DFT results

| formula | space group | system | theory | remark | result |
|---|---|---|---|---|---|
| famatinite-type Cu3SbSe4 | - | - | PBEsol + spin-orbit coupling | - | highest phonon energy ħω_max 27 meV |
| triclinic TiHf7O16 | P-1, #2 | positive charge carriers (holes) | DFT-HSE06 | - | absolute Seebeck coefficient S(T = 900 K) at doping level N = 1e+18 cm⁻³ 770 uV/K; absolute Seebeck coefficient S(T = 900 K) at doping level N = 1e+19 cm⁻³ 571 uV/K; absolute Seebeck coefficient S(T = 900 K) at doping level N = 1e+20 cm⁻³ 373 uV/K; absolute Seebeck coefficient S(T = 900 K) at doping level N = 1e+21 cm⁻³ 174 uV/K |
| tetragonal NbTaCu6S8 | P-4m2, #115 | - | r2SCAN + spin-orbit coupling | - | Seebeck coefficient along a at zero doping and T = 900 K 150 uV/K; intrinsic Seebeck coefficient along the c axis at 900 K 157 uV/K |
| LaGaTe2 | P21/m | - | r2SCAN+rVV10 | - | square root of the a-axis mean-square displacement of Te at 298 K 0.090 Å; u_rms(Te) along b at 298 K 0.102 Å; root-mean-square displacement of tellurium along the c axis at 298 K 0.092 Å |
| rhombohedral Ta2Li16ON8 | R-3, #148 | - | DFT-r2SCAN | - | theoretical VBM–CBM gap 3.95 eV |
| monoclinic CuBSeS | Cc, #9 | conduction electrons | PBEsol on HSE06 bands + spin-orbit coupling | - | highest phonon energy ħω_max 81 meV |
| monoclinic Zn2Sr3Ge4 | C2/m, #12 | - | DFT-r2SCAN | - | plasma energy ħω_p 2.3 eV; r.m.s. band velocity at the Fermi level 0.51 ×10⁶ m/s; density of states at the Fermi level for both spins 0.19 per eV per atom; electron–phonon mass-enhancement parameter λ 0.38; electron–phonon transport coupling constant λtr 0.44; phonon energy at which the cumulative transport electron-phonon coupling reaches half its total 9.9 meV |
| tetragonal Ru2DySi2 | I4/mmm, #139 | - | DFT-r2SCAN | - | electron–phonon mass-enhancement parameter λ 0.30; partial λ of the lowest three phonon branches relative to λ_tot 25 %; superconducting transition temperature neglecting 4f magnetic moments 0.00 K; SC transition temperature including gap anisotropy in the absence of 4f moments 0.00 K; γ (with electron-phonon mass enhancement) 6.2 mJ/(K² mol of formula units); density of states at the Fermi level for both spins 0.41 per eV per atom |
| InWO4F | C2/m | - | DFT-r2SCAN | without LO-TO splitting | highest-frequency Γ mode without LO–TO splitting 1028 cm⁻¹ |
| ZrOTe | P4/nmm | electrons | HSE06 + spin-orbit coupling | - | absolute Seebeck coefficient S(T = 300 K) at doping level N = 1e+18 cm⁻³ -639 uV/K; absolute Seebeck coefficient S(T = 300 K) at doping level N = 1e+19 cm⁻³ -441 uV/K; absolute Seebeck coefficient S(T = 300 K) at doping level N = 1e+20 cm⁻³ -249 uV/K; absolute Seebeck coefficient S(T = 300 K) at doping level N = 1e+21 cm⁻³ -94 uV/K |
| KGd(CO3)F2 | Fddd | - | r2SCAN and HSE06 | - | static dielectric constant κ 8.1 |
| monoclinic Cu3AgF6 | C2/m, #12 | - | DFT-r2SCAN | - | average on-site IFC (Ag) 45 N/m; average on-site IFC (Cu) 172 N/m; average on-site IFC (F) 85 N/m |